Within DFT (LDA), CaMgMn₂Bi₄ (Pmm2, orthorhombic) is found to have a largest spin moment on one atom of 3.274 μB.

Within DFT-r2SCAN, Cs6CuAgO2 (P-6m2) is found to have a volume of 40.1 Å³/atom.